- Sn3Br4I2 in P-3m1, -2% biaxial strain parallel to (0001): hybrid DFT (HSE06) computed band gap 2.6 eV